the Ag1 Pd4 (110) surface (Immm) (d_slab = 9.0 Å) was studied in N12, where its work function equals 4.85 eV.
Neutral Rh on the In site in In2 Ir1 Rh1 (P4/mmm) (pure-element reservoirs, 32-atom supercell) was studied in PET-MAD-S 1.6 (machine-learned potential), where its defect formation energy equals 1.61 eV.